Simulation summary

DFT (r2SCAN) run on Cu2PSe4 in No. 121 finished: density = 4.99 g/cm³, energy above competing phases = -8 meV/atom, cohesive energy = 3.22 eV/atom, states at Fermi level = 0.97 per eV per atom
DFT (r2SCAN) run on NiAs-type CuSn finished: mean energy of a set of vacancies = 1.04 eV
r2SCAN+rVV10 run on NbSeOF7 in Pnma finished: density = 3.62 g/cm³, energy above competing phases = -10 meV/atom, cohesive energy = 4.47 eV/atom
r2SCAN+rVV10 run on lanthanum zirconium nitride (LaZrN2) in No. 166 finished: formation energy = -1.8 eV per atom